Ru(0001) with one top-layer Ru atom replaced by Ir; rev-vdW-DF2; vertical position of Ir above the clean surface's outermost atoms: 0.03 Å; Ir displacement from the ideal lattice site: 0.03 Å; minimum Ir–Ru interatomic distance: 2.62 Å; QTAIM charge of Ir: -0.40 e; largest atomic displacement in the host lattice: 0.01 Å
(110) superlattice composed of the perovskites CaTiO3 and CaZrO3, 1 and 1 cation planes in turn, stress-free, space group P21/c, pseudocubic axes a ≤ b, single domain at 0 K and fixed strain; DFT (PBEsol) (remark: the same calculation in r2SCAN+rVV10 missed its lab check; r2SCAN+rVV10 overestimates undoped CaTiO3's permittivity); average total (electronic + ionic) dielectric constant: 35.9; static dielectric constant along the stacking direction: 38.7; total (electronic + ionic) dielectric constant along a: 39.6; zero-frequency dielectric constant for E ∥ b: 40.4; static dielectric constant along c: 27.9
C_O near the a-HfO2/a-InGa3Zn2O8 interface, 1.9 Å into the amorphous InGa3Zn2O8 from interface 1; r2SCAN meta-GGA (remark: one site in one model; one charge is only metastable; the glass itself may hold the carrier; includes a wider rearrangement of the stack; an unsure charge correction; the same calculation in HSE06 missed its lab check); trap energy E_T − E_V for the +6/+4 transition, with respect to the a-InGa3Zn2O8 valence band: 2.04 eV
monoclinic O2Zr in P21/c, complex formed by Zr-site Ta and O-site Cl (Ta_Zr–Cl_O), charge 0, spin 1, on the O site with 3 Zr at a mean 2.09 Å, about C1 symmetry, nucleus: O with 1 Ta at 2.10 Å and 3 Zr at 2.14 to 2.27 Å, 2.1 Å from the atom with the most spin; HSE06 hybrid DFT; a_iso(¹⁷O): 0.66 MHz; anisotropic ¹⁷O hyperfine coupling constant b (A∥ = a + 2b): -3.24 MHz; ¹⁷O quadrupolar coupling constant C_Q: -1.05 MHz; η_EFG: 0.28; Voronoi spin population of the atom: 0.092 electrons; p-projected spin magnetization within the atom's PAW sphere: 0.022 electrons
AbA BcB-stacked Janus bilayer MoSSe (Se-Mo-S/S-Mo-Se), at -2% biaxial strain, sites lettered from the bottom, anions in capitals; optB86b-vdW (remark: not checked against measurements; sensitive to the choice of valence shells); d_int (distance between the layers' facing atomic planes): 3.025 Å
amorphous Al2O3/amorphous In3GaZn2O8 heterostructure, Al atom (bonded to 4 O at 1.74 to 1.80 Å; 4.0 Å from the defect's centre; 4.9 Å into the amorphous Al2O3 from the interface) at an O vacancy with added H (charge +3; 4.7 Å into the amorphous Al2O3 from the interface) in a stack; r2SCAN ΔSCF on HSE06 geometries (remark: atoms' shifts narrowly missed their lab check; one small model of the interface; includes a wider rearrangement of the stack; atoms move off their sites; the passivant doesn't stay bonded at the defect; the frozen core made Al's shifts 12% off in test molecules); Al 2p core-level shift (CLS) referenced to the same atom in the defect-free cell: 1.24 eV
4H-CSi, complex formed by the N interstitial and Si-site Ti (N_i–Ti_Si), 4H polytype, charge +2, spin 1/2, on the quasi-cubic site of Si, about Cs symmetry, nucleus: C with 4 Si at 1.83 to 1.89 Å, 2.69 Å from the atom with the most spin, mean of 2 alike; DD-PBE0 on HSE06 geometries; ¹³C isotropic hyperfine parameter a_iso: 10.5 MHz; ¹³C anisotropic hyperfine parameter b (A∥ = a + 2b): 2.33 MHz; Voronoi spin population of the atom: 0.019 electrons
a single Zr adatom at an A step (with a square microfacet) of Ti(0001); transition-state theory on PBEsol (remark: the same calculation in r2SCAN+rVV10 missed its lab check on barriers; the program warned about an electronic state); interlayer mass-transport rate per path, hopping mechanism, downward, at 25 °C: 3e-15 s⁻¹; interlayer mass-transport rate per path, hopping mechanism, downward, at 100 °C: 6.9e-10 s⁻¹; interlayer mass-transport rate per path, hopping mechanism, downward, at 250 °C: 0.00089 s⁻¹; interlayer mass-transport rate per path, hopping mechanism, downward, at 400 °C: 2.2 s⁻¹
overall reaction Co2(CO)8 (g) + SiH2Cl2 (g) → Co2Si (s) + 8CO (g) + 2HCl (g); rev-vdW-DF2 (remark: this method missed its lab check, putting depositions too far uphill); reaction energy without zero-point or thermal corrections: 6.49 eV; reaction Gibbs energy at 200 °C with all gaseous species at partial pressures of 1 bar: 0.61 eV; reaction Gibbs energy at 300 °C with all gaseous species at partial pressures of 1 bar: -0.51 eV; reaction Gibbs energy at 400 °C with all gaseous species at partial pressures of 1 bar: -1.61 eV
an extra F atom in amorphous Ta50Si20N30, mean over cells, without zero-point energy; r2SCAN meta-GGA (remark: not checked against measurements; a most stable site has a host atom moved to another place, and a lower one may have been missed; the glass itself settled at a site, which makes this unsure; a learned potential made the glass); incorporation energy per atom at the most stable site (F2 gas reference): -3.43 eV
aqueous HO2⁻ oxidation of Si–H in SiH2(NH2)-H, a hydrogen-rich nitride or polysilazane cluster model, 3 further explicit waters, etchant at 1 mol/L, multistep oxidation; ωB97M-V/C-PCM//B3LYP-D4 (remark: this method missed its lab check; probably too high, as this functional overestimates saddles with a long O-O bond); Gibbs energy of the fourth transition state relative to the separated reactants (H-O forms, Si-H breaks and O-O breaks, 25 °C): 50.1 kJ/mol
SiMe2(NMe2)2 adsorbed on bare In0.5Ga0.5As(110), coverage 0.69 per nm², intact; r2SCAN+rVV10 (remark: the alloy is an ordered stand-in); energy cost of deforming the surface to its adsorbed geometry: 0.23 eV; molecular deformation energy on adsorption: 0.30 eV; interaction energy (E_int) of the distorted fragments, adsorbate and surface: -1.73 eV; dispersion component of the adsorption energy from the nonlocal correlation functional: -0.55 eV
NTa in Fm-3m, suspended (100)-oriented film, 1.76 nm in thickness,, 8 atomic layers; PBEsol + non-self-consistent spin-orbit coupling on rescaled r2SCAN geometries; Fermi-level DOS per atom: 0.369 states/(eV atom)
HfSiO4 in I41/amd, Si on Hf's site next to Si on Hf's site, charge -1, spin 1/2, about C1 symmetry, nucleus: O with 2 Si at 1.64 to 2.07 Å and 1 Hf at 2.18 Å, 2.07 Å from the atom with the most spin; PBEsol on HSE06 geometries (remark: this charge is never the stable one); a_iso(¹⁷O): -48.4 MHz; anisotropic ¹⁷O hyperfine coupling constant b (A∥ = a + 2b): -10.3 MHz; ¹⁷O quadrupolar coupling constant C_Q: 3.71 MHz; Voronoi spin population of the atom: 0.071 electrons
V_O in a-In-Ga-Zn-O (In:Ga:Zn = 1:3:6), mean over sites; DD-PBE0 (remark: a learned potential made the glass; not checked against measurements; some of its traps are shallow in r2SCAN, and may ionise in a larger cell); (2+/0) CTL below the CBM: 0.49 eV
clean As-terminated Si(001)-(2×1), neutral Pb atom on Si's site, 2.36 nm² cell; r2SCAN+rVV10 (remark: this method missed its lab check; includes a rearrangement of the surface); layer-9-to-layer-3 segregation energy, beneath-dimer-row position, negative values favour segregation: 0.34 eV
clean Ge(001)-(2×1) apart from the reaction site, reaction SiH2Cl* → SiHCl* + H* (decomposition of an adsorbed fragment; the group's H moves to a surface Ge atom that is two bonds from its site, and its Si atom bonds to a surface Ge atom that is two bonds from its site) at the two atoms of one dimer (Ge-SiH2Cl and Sn-Cl), 2.56 nm² cell; RPBE//r2SCAN+rVV10 (remark: not checked against measurements; a state with two lone dangling bonds may have a lower, spin-polarized form; the reference surface relaxed to a lower form); Δ_rE: 0.52 eV
an O vacancy with added F near the interface of amorphous Al2O3 on amorphous SiO2, 1.7 Å into the amorphous SiO2 from interface 1; r2SCAN meta-GGA (remark: one site in one model; not checked against measurements); energy released on binding a free F atom, with the defect in charge state +1 both before and after: 6.92 eV; energy released on binding a free F atom, with the defect in charge state 0 both before and after: 3.47 eV; energy released on binding a free F atom, with the Fermi level at the valence-band maximum of amorphous Al2O3: 4.83 eV; binding energy E_b referenced to an isolated F atom, positive for a bound state, for the Fermi level at the middle of the amorphous Al2O3 band gap: 6.24 eV
amorphous In-Ga-O with In:Ga = 2:1, O atom (bonded to 3 In at 2.08 to 2.18 Å), defect-free, quenched sample 7; LAK on r2SCAN geometries (remark: such values missed their lab check; a learned potential made the glass); C_Q(¹⁷O): 2.34 MHz
rutile SnO2 in P42/mnm, Cu on Sn's site, net spin 3 μB at charge 0 and 2 μB at charge -1; HSE06 hybrid DFT (remark: the spin is unsure; such energies were too low in their lab check); E_em for electron capture at q = 0 (vertical, if radiative): 0.98 eV; optical ionization energy (vertical) for hole detrapping from charge 0: 1.88 eV
single adatom of Mg at a step of type A (square microfacet) on Zn(0001); r2SCAN+rVV10; minimum Zn distance at the step's foot: 2.73 Å; Bader charge at the step's foot: 1.24 e; Hirshfeld local magnetic moment magnitude at the bottom of the step: 0.00 Bohr magnetons
InP (F-43m) at a substitutional B doping level of 6.1×10²⁰ cm⁻³ (In-site dopant fraction x = 3.12%), periodic array of neutral dopants, at the undoped r2SCAN+rVV10 lattice, no spin-orbit coupling; TASK on r2SCAN geometries (remark: not checked against measurements); change in VBM energy due to doping, with the host atom cores as reference: 0.001 eV; Bloch character retained by the valence band edge: 95 %; boron character of the valence band edge: 0.3 %; shift of the conduction band minimum on doping, referenced to the host atomic cores: -0.226 eV; Bloch character retained by the conduction band edge: 79 %; B character of the CBM: 3.9 %
monoclinic HfO2, complex formed by Hf-site Ti and Hf-site Sn (Ti_Hf–Sn_Hf), charge -1, spin 1/2, about C1 symmetry, nucleus: O with 1 Ti at 2.02 Å and 2 Hf at 2.03 to 2.09 Å, 2.02 Å from the atom with the most spin; HSE06 hybrid DFT; p-projected spin magnetization within the atom's PAW sphere: -0.003 electrons
the aqueous conversion of [Hf(C4H5NO4)(OH)2(H2O)3] (square antiprismatic, singlet, ligand bound by 1 amine N and 2 carboxyl O) to [Hf(C4H5NO4)(OH)2(H2O)2] (pentagonal bipyramidal, singlet, ligand bound by 1 amine N and 2 carboxyl O), balanced by liquid water; ligand, in any protonation state: iminodiacetate; ωB97M-V/SMD//B3LYP-D4 with 12 explicit outer waters and a learned potential's vibrations (remark: not checked against measurements; unsure by about 10 kJ/mol); standard Gibbs energy change at 25 °C: 9.0 kJ mol⁻¹
HfSSe-on-HfSe2 bilayer, with the HfSSe layer ordered S-Hf-Se upward, going from AbC AcB to AbC BaC stacking by sliding, sites lettered from the bottom, anions in capitals, strained to a common lattice; optB86b-vdW (remark: not checked against measurements; sensitive to the choice of valence shells); E_b in AbC BaC stacking: 20.78 meV Å⁻²; activation energy for interlayer sliding from AbC BaC stacking: 12.86 meV per unit cell; area-normalized sliding barrier from AbC BaC stacking: 1.086 meV Å⁻²; activation energy for interlayer sliding from AbC AcB stacking: 11.60 meV per unit cell; peak interlayer shear stress (AbC BaC start): 249 MPa
amorphous phase of In-Ga-Zn-O with 1:4:1 cation stoichiometry, O atom (neighbours Ga at 1.83 Å (which has 4 O), Ga at 1.86 Å (3 O), Ga at 1.89 Å (4 O); 4.01 Å from the defect) at an O vacancy holding one H (charge 0; as H on metal; the missing O was bonded to 1 In, 1 Ga and 1 Zn; nearest metals Zn at 2.3 Å, Ga at 2.4 Å, In at 2.6 Å, Ga at 2.9 Å and Zn at 3.1 Å); r2SCAN meta-GGA (remark: not checked against measurements; a learned potential made the glass; this form is never the stable one in HSE06); isotropic ¹⁷O hyperfine constant a_iso: -61.1 MHz; smallest-magnitude principal component of the oxygen-17 hyperfine interaction: -47.6 MHz; ¹⁷O hyperfine principal value (intermediate in magnitude): -47.9 MHz; largest-magnitude ¹⁷O A-tensor principal component: -88.0 MHz
(OH + H)/Ge(100)-(2×1) with one pair on every dimer and all pairs oriented alike along the row, band of the C-C stretch of CH3 bonded to C (mixed with the N-C stretch of CH3 bonded to N; N-C stretch of CH2 bonded to C and N; the 2nd highest in wavenumber of 3 such; one mode per cell) at the reacting site after the step O-H* + Hf(NEtMe)4 → O-Hf(NEtMe)3* + HNEtMe, 1.3 nm² cell; rev-vdW-DF2 (remark: the product may have lower forms); harmonic frequency ω: 978 cm⁻¹
ordered Hf0.5Zr0.5O2 in Pc, complex formed by Hf-site Si and Zr-site La (Si_Hf–La_Zr), polar orthorhombic phase, Hf and Zr in alternate (001) planes, charge 0, spin 1/2, about C1 symmetry, nucleus: Hf with 7 O at 1.99 to 2.25 Å, 1.99 Å from the atom with the most spin; HSE06 hybrid DFT (remark: a lower, rearranged state exists); Voronoi spin population of the atom: -0.016 electrons; s-projected spin magnetization within the atom's PAW sphere: -0.001 electrons; p-projected spin magnetization within the atom's PAW sphere: -0.001 electrons; N_d↑ − N_d↓ in the atom's PAW sphere: -0.015 electrons
beta-Ga2O3, complex formed by Ga-site Ti and Ga-site Be (Ti_Ga–Be_Ga), charge +1, spin 1/2, on the Ga site with 4 O at a mean 1.84 Å and the Ga site with 6 O at a mean 2.00 Å, about Cs symmetry, nucleus: Ga with 4 O at 1.83 to 1.88 Å, 3.35 Å from the atom with the most spin, mean of 2 alike; HSE06 hybrid DFT (remark: the isotropic part lacks core polarization); principal value of A(⁶⁹Ga) closest to zero: -2.41 MHz; middle principal value of A(⁶⁹Ga) by magnitude: -3.59 MHz; largest-magnitude principal value of the ⁶⁹Ga hyperfine tensor: -3.75 MHz
diamond cubic Si in Fd-3m, Ge on Si's site next to N on Si's site, net spin 1 μB at charge 0 and 0 μB at charge -1; DD-r2SCAN; total mass-weighted distortion ΔQ (0/-1): 2.79 amu^½ Å; maximum atomic displacement between charge states 0 and -1: 0.28 Å
amorphous InGaZnO4 with 6.9 OH per nm², band of the O-H stretch of OH bonded to Ga (one mode per cell) at the reacting site before the step O-H* + SiMe3(NMe2) → O-SiMe3* + HNMe2, 1.2 nm² cell; r2SCAN+rVV10 (remark: one small patch, and a learned potential made the glass); ⟨d⟩ of the stretching bonds: 0.961 Å; bond-projected interatomic force constant in Cartesian coordinates: 50.2 eV/Å²
isolated Pd adatom on single-layer hexagonal BN; rev-vdW-DF2 (remark: the same calculation in r2SCAN+rVV10 missed its lab check on metal adatoms); energy of adsorption from the free atom (negative for stable adsorption): -1.129 eV